First-principles data

Calculations on Be on In's site next to P on In's site in zinc-blende InP in F-43m with DFT (r2SCAN) yield a lowest energy found at a separation of 5.91 Å relative to the nearest-neighbor pair (charge state +1) of 0.02 eV.
With r2SCAN+rVV10 with HSE06 band edges, we obtain for Mn on Ta's site in Tl3Cu3Ta2S8 in C2 (remark: further charges may be stable) a zero-phonon line (ZPL) for electron capture at q = 0 of 1.34 eV, a lattice reorganization energy λ (e⁻ capture, initial q = 0) of 0.47 eV, a ⟨ħω⟩ (e⁻ capture, initial q = 0) of 37 meV, a classical electron capture barrier ΔEb (initial charge 0) of 0.40 eV, a luminescence band maximum for radiative capture of an electron by the defect with charge 0 of 0.87 eV and an emission FWHM at 300 K for electron capture in charge state 0 of 0.40 eV.
Calculations on a N_O center in tetragonal Ba3In2O6 in No. 139 (at (0, 0.5, 0.08), Wyckoff 8g, synthesis conditions most conducive to this defect) with r2SCAN with HSE06 band edges yield a defect formation energy E^f for a mid-gap Fermi level of 2.55 eV.
With r2SCAN with HSE06 band edges, we obtain for a F_Se center in monoclinic Ag2B2SeS3 in No. 5 (under the most favorable growth conditions for the defect) a defect formation energy E^f for a mid-gap Fermi level of 1.05 eV.
Calculations on the (201) face of orthorhombic Ni3O4 in No. 65 (O termination above Ni3O2) with r2SCAN+U yield a surface relaxation Δz of the outer O atoms (relative to the slab center, outward positive) of 0.02 Å.
Calculations on a V_K center in orthorhombic KAuS5 in No. 72 (4d site at (0.5, 0, 0), at the chemical potential limit giving the lowest defect formation energy) with r2SCAN with HSE06 band edges (remark: further charges may be stable) yield a defect formation energy E^f for a mid-gap Fermi level of 0.61 eV.
With DFT (r2SCAN), we obtain for the (111) surface of Ru2MnSn in Fm-3m (ending in half a plane of Mn over Ru) a work function Φ of 3.94 eV.
Calculations on tetragonal La2MgCu2 in No. 127 with DFT (r2SCAN) yield a shortest Cu–Cu distance of 2.67 Å, a first-neighbor distance r(La–Cu) of 3.05 Å and a first-neighbor distance r(Mg–Cu) of 3.19 Å.
Calculations on a N_Al center in triclinic Al17O21N3 in No. 1 (1a site at x = 0.74, y = 0.37, z = 0.51, growth conditions giving the lowest defect formation energy) with r2SCAN with HSE06 band edges (remark: further charges may be stable) yield a defect formation energy ΔHD,q (q = +1, EF = EV) of 5.77 eV, a defect formation energy ΔHD,q (q = 0, EF = EV) of 6.85 eV, a defect formation energy ΔHD,q (q = -1, EF = EV) of 10.09 eV, a defect formation energy ΔHD,q (q = -2, EF = EV) of 13.86 eV, a defect formation energy ΔHD,q (q = -3, EF = EV) of 17.71 eV and a defect formation energy ΔHD,q (q = -4, EF = EV) of 23.34 eV.
With r2SCAN with HSE06 band edges, we obtain for a V_Be center in wurtzite beryllium selenide (remark: further charges may be stable) a number of unpaired electrons (q = -1) of 1 and a number of unpaired electrons (q = -2) of 0.00.
With r2SCAN with HSE06 band edges, we obtain for F on O's site in Hf3ZrO8 in P1 (site 1a at 0.34 0.64 0.6) a zero-phonon line for hole capture in charge state 0 of 5.07 eV, a Franck-Condon shift dFC for capture of a hole by a center of charge 0 of 0.88 eV, a mean phonon energy of the q → q + 1 hole-capture transition with q = 0 of 67 meV, a lower bound on the electron–phonon coupling strength (Huang–Rhys S) for hole capture at defect charge 0 of 13.0, a classical hole capture barrier from the configuration coordinate diagram (initial charge 0) of 5.04 eV and a vertical emission energy for radiative hole capture by the 0 state of 4.20 eV.
Calculations on the (01-12) face of trigonal Fe2Co3Ge in No. 164 (Fe2Co3Ge termination above Fe2Co3Ge) with DFT (r2SCAN) yield a surface relaxation Δz of the outer Fe atoms (relative to the slab center, outward positive) of -0.04 Å, a surface relaxation Δz of the outer Co atoms (relative to the slab center, outward positive) of -0.10 Å and a surface relaxation Δz of the outer Ge atoms (relative to the slab center, outward positive) of 0.11 Å.
With DFT (r2SCAN), we obtain for the random-alloy phase of MgSiPAs in No. 122 a ΔE_mix of 4.2 meV per atom, a ΔH_mix/[x(1 − x)] of 0.033 eV per shared site, a crystal density of 2.98 g/cm^3 and a relative volume of mixing ΔV_mix/V_Vegard of -0.1 %.
Calculations on ZnN2H4Te in P21 with r2SCAN+rVV10 yield a vertical distance between the top and bottom atoms of a layer of 8.10 Å, a bulk interlayer spacing of 7.13 Å and a closest interlayer contact distance of 2.64 Å.
With hybrid DFT (HSE06), we obtain for the (01-18) surface of GaAlP2 in R3m (ending in GaAlP2 over GaAlP2, from the bulk band edges) an ionization potential (IP) of 5.93 eV.
With r2SCAN with HSE06 band edges, we obtain for an In_Zn center in 6H-zinc sulfide (Wyckoff 2b, x = 1/3, y = 2/3, z = 0.17, at the chemical potential limit most favourable to the defect) (remark: further charges may be stable) a defect formation energy ΔHD,q (q = +1, EF = EV) of -1.54 eV and a defect formation energy ΔHD,q (q = -1, EF = EV) of 4.64 eV.
Calculations on Zr on Al's site next to interstitial H in wurtzite AlN in P63mc with hybrid DFT (HSE06) (remark: shallow levels aren't counted) yield a maximum stable defect charge q of 2 e and a lowest charge at which the defect is stable of -1 e.
With r2SCAN with HSE06 band edges, we obtain for a V_Ge center in tetragonal SrGe2P2 in No. 105 (4e site (0.33, 0.5, 0.37)) (remark: further charges may be stable) an emission FWHM at 300 K for hole capture in charge state -4 of 0.27 eV.
With DFT (r2SCAN), we obtain for the (102) face of tetragonal BaLa2ZnO5 in No. 140 (La termination above O) a surface energy per unit area of 0.98 J m⁻².
Calculations on the V_Ga-S_As associate in zinc blende gallium arsenide with DFT (r2SCAN) (remark: v_Ga can rearrange into a lower defect) yield a pair binding energy (S_As⁺¹ + V_Ga⁻¹ -> (S_As-V_Ga)⁰, > 0 is attractive) of 0.94 eV, a pair binding energy (S_As⁺¹ + V_Ga⁻² -> (S_As-V_Ga)⁻¹, > 0 is attractive) of 1.19 eV and a pair binding energy (S_As⁺¹ + V_Ga⁻³ -> (S_As-V_Ga)⁻², > 0 is attractive) of 1.39 eV.
Calculations on the (100) face of monoclinic BiAsTe3 in No. 11 (Te termination above AsTe) with r2SCAN+rVV10 yield an occupied surface-state energy relative to the VBM of 0.14 eV and a direction-averaged surface stress (tensile positive) of -0.2 N/m.
With r2SCAN with HSE06 band edges, we obtain for a Mg_i center in orthorhombic Mg3WN4 in No. 31 a number of unpaired electrons (q = +2) of 0.00, a number of unpaired electrons (q = +1) of 1 and a number of unpaired electrons (q = 0) of 0.00.
Calculations on the (100) face of CsCl-type CaPd in No. 221 (half a layer of Ca termination above Pd) with DFT (r2SCAN) yield a surface energy per unit area of 1.23 J m⁻².
With r2SCAN+rVV10 with HSE06 band edges, we obtain for Mg on Tb's site in KTbS2 in R-3m (remark: 4f levels left out) an ε(0/-1) − Ev of 0.63 eV and an Ec − ε(0/-1) of 2.57 eV.
With r2SCAN with HSE06 band edges, we obtain for As on O's site in Ba3(BO3)As in P63/mmc (in the growth that favours it most) a defect formation energy E^f for a mid-gap Fermi level of 2.20 eV.
Calculations on Ga vacancy in Zr2Pt2GaSb in I-42d with DD-RSH-CAM yield an ε(-2/-3) − Ev of 0.98 eV and an Ec − ε(-2/-3) of 0.24 eV.
Calculations on a dilute O_B center in tetragonal Mg2CoIr5B2 in No. 127 with DFT (r2SCAN) yield an E_sol at the solubility limit of 5.88 eV and a volume change of the host lattice of 2.4 Å³ per solute atom.
Calculations on a Li_Hg center in orthorhombic Mg3HgS4 in No. 31 with DD-RSH-CAM yield an ε(+1/-1) − Ev of 1.18 eV and an Ec − ε(+1/-1) of 2.88 eV.
With r2SCAN+rVV10 with HSE06 band edges, we obtain for a Mg_La center in tetragonal LaPS4 in No. 142 (8a site at x = 0, y = 0.25, z = 0.38, growth conditions giving the lowest defect formation energy) a defect formation energy E^f for a mid-gap Fermi level of 0.72 eV.
Calculations on the N_O-Ca_La associate in rhombohedral lanthanum aluminate in No. 167 with PBE0 yield a pair binding energy (Ca_La⁰ + N_O⁺⁴ -> (Ca_La-N_O)⁺⁴, > 0 is attractive) of 2.19 eV, a pair binding energy (Ca_La⁻¹ + N_O⁺⁴ -> (Ca_La-N_O)⁺³, > 0 is attractive) of 1.86 eV, a pair binding energy (Ca_La⁻¹ + N_O⁺³ -> (Ca_La-N_O)⁺², > 0 is attractive) of 0.95 eV, a pair binding energy (Ca_La⁻¹ + N_O⁰ -> (Ca_La-N_O)⁻¹, > 0 is attractive) of 0.03 eV and a pair binding energy (Ca_La⁻¹ + N_O⁻¹ -> (Ca_La-N_O)⁻², > 0 is attractive) of -0.21 eV.
With hybrid DFT (HSE06), we obtain for carbon hopping between interstitial positions in gallium phosphide (GaP) (zinc-blende, charge state 0) a migration barrier in all three dimensions of 0.92 eV.
With DFT (r2SCAN), we obtain for the (001) face of orthorhombic strontium orthostannate (Sr2SnO4) in No. 64 (half a layer of O termination above O) a theoretical surface band gap of 2.87 eV.